thortveitite-type Mn2P2O7: calculated and measured properties

Density. Calculations give 3.78 g/cm³ with r²SCAN+rVV10, 3.74 g/cm³ with DFT-r2SCAN, 3.867 g/cm³ with DFT (LDA), 3.615 g/cm³ with DFT-PBE, 3.71 g/cm³ with r²SCAN+U and 3.75 g/cm³ with r²SCAN+U+rVV10. Measurements give 3.707 g/cm³ (298 K), 3.71 g/cm³ and 3.7 g/cm³.

Néel temperature. Calculations give 12 K with r²SCAN+U. In the lab it is 14 K.